Calculated properties

Compound	Symmetry	Case	Method	Remark	Result
ordered Hg0.5Zn0.5Se	P6_3mc	-	Stillinger-Weber (force field)	without LO-TO splitting	highest phonon wavenumber at q = 0 (without LO–TO splitting) 317 cm⁻¹
PbRh6Ge	P-6m2	under biaxial strain of +2.4% in the (0001) plane, other dimensions fixed	DFT (PBEsol)	-	electronic density of states near the Fermi level (within about 0.2 eV) 0.920 states/eV per atom
Zn3CdMg2O6	P3m1	under biaxial strain of +2.4% in the (11-20) plane, other dimensions fixed	DFT (PBEsol)	-	m_h* (harmonic average over directions) 1.105 m_e; average in-plane stress (tensile positive) 8.387 GPa
Al4CuNi	P4/mmm	-	DFT-LDA	doubtful: it includes the strain energy of another functional's geometry	formation energy per atom -0.20 eV per atom